Simulation summary

When Sc diffusing by the vacancy mechanism in TaN [P-6m2, No. 187] (substitutional on the Ta site, paired with V_Ta) is calculated with RPBE on r2SCAN geometries (remark: the same calculation in r2SCAN missed its lab check), the extrinsic diffusion activation energy (fixed vacancy concentration) is 3.15 eV.
We ran RPBE on r2SCAN geometries on Mn migration by the vacancy mechanism in Ni2Al3 [P-3m1] (on Al's site, paired with a vacancy of Al) (remark: the same calculation in r2SCAN missed its lab check; an upper bound) and found that its extrinsic diffusion activation energy (fixed vacancy concentration) is 0.62 eV.
When Ir migration by the vacancy mechanism in V2AlC [P63/mmc] (on Al's site, paired with a vacancy of Al) is calculated with RPBE on r2SCAN geometries (remark: the same calculation in r2SCAN missed its lab check), the extrinsic diffusion activation energy (fixed vacancy concentration) is 1.09 eV.
When Ta migration by the vacancy mechanism in IrAl [Pm-3m] (on Al's site, paired with a vacancy of Al) is calculated with DFT (r2SCAN) (remark: this method missed its lab check; the ideal crystal is unstable in this method; may not be converged with the cell's size), the extrinsic diffusion activation energy (fixed vacancy concentration) is 3.61 eV.
When Y migration by the vacancy mechanism in NiAl [Pm-3m] (on Al's site, paired with a vacancy of Al) is calculated with DFT (r2SCAN) (remark: this method missed its lab check), the extrinsic diffusion activation energy (fixed vacancy concentration) is 1.63 eV.
When Hf diffusing by the vacancy mechanism in ZrC [Fm-3m, No. 225] (substitutional on the Zr site, paired with V_Zr) is calculated with RPBE on r2SCAN geometries (remark: the same calculation in r2SCAN missed its lab check; a lower resting form isn't counted; a lower path may be missing), the extrinsic diffusion activation energy (fixed vacancy concentration) is 4.75 eV.
We ran optB86b-vdW on r2SCAN geometries on Mn diffusing by the vacancy mechanism in Nb<sub>2</sub>N [P-31m, No. 162] (substitutional on the Nb site, paired with V_Nb) (remark: the same calculation in r2SCAN missed its lab check) and found that its extrinsic diffusion activation energy (fixed vacancy concentration) is 2.33 eV.
When Ag diffusing by the vacancy mechanism in Ru<sub>2</sub>Al<sub>3</sub> [I4/mmm, No. 139] (substitutional on the Ru site, paired with V_Ru) is calculated with optB86b-vdW on r2SCAN geometries (remark: the same calculation in r2SCAN missed its lab check; an upper bound), the extrinsic diffusion activation energy (fixed vacancy concentration) is 2.97 eV.
We ran PBEsol on r2SCAN geometries on Re diffusing by the vacancy mechanism in RuSi [Pm-3m, No. 221] (substitutional on the Si site, paired with V_Si) (remark: the same calculation in r2SCAN missed its lab check; may not be converged with the cell's size) and found that its extrinsic diffusion activation energy (fixed vacancy concentration) is 1.93 eV.
We ran PBEsol on r2SCAN geometries on Ca diffusing by the vacancy mechanism in Ta<sub>2</sub>N [P-31m, No. 162] (substitutional on the Ta site, paired with V_Ta) (remark: the same calculation in r2SCAN missed its lab check) and found that its extrinsic diffusion activation energy (fixed vacancy concentration) is 3.68 eV.
We ran RPBE on r2SCAN geometries on Rh diffusing by the vacancy mechanism in NbN [P-6m2, No. 187] (substitutional on the Nb site, paired with V_Nb) (remark: the same calculation in r2SCAN missed its lab check) and found that its extrinsic diffusion activation energy (fixed vacancy concentration) is 1.93 eV.
When Sc diffusing by the vacancy mechanism in Pd<sub>2</sub>Si [P-62m, No. 189] (substitutional on the Pd site, paired with V_Pd) is calculated with optB86b-vdW on r2SCAN geometries (remark: the same calculation in r2SCAN missed its lab check), the extrinsic diffusion activation energy (fixed vacancy concentration) is 1.13 eV.
We ran optB86b-vdW on r2SCAN geometries on Au diffusing by the vacancy mechanism in Mo<sub>3</sub>Al [Pm-3n, No. 223] (substitutional on the Mo site, paired with V_Mo) (remark: the same calculation in r2SCAN missed its lab check; an upper bound) and found that its extrinsic diffusion activation energy (fixed vacancy concentration) is 2.13 eV.
We ran PBEsol on r2SCAN geometries on Pd diffusing by the vacancy mechanism in TiSi [Pnma, No. 62] (Ti-site substitution plus Ti vacancy, b < c < a cell convention) (remark: the same calculation in r2SCAN missed its lab check) and found that its extrinsic diffusion activation energy (fixed vacancy concentration) is 2.85 eV.
We ran PBEsol on r2SCAN geometries on Mn migration by the vacancy mechanism in TiB2 [P6/mmm] (on Ti's site, paired with a vacancy of Ti) (remark: the same calculation in r2SCAN missed its lab check; may not be converged with the cell's size) and found that its extrinsic diffusion activation energy (fixed vacancy concentration) is 5.34 eV.
When Ge diffusing by the vacancy mechanism in HfC [Fm-3m, No. 225] (substitutional on the C site, paired with V_C) is calculated with optB86b-vdW on r2SCAN geometries (remark: the same calculation in r2SCAN missed its lab check), the extrinsic diffusion activation energy (fixed vacancy concentration) is 3.41 eV.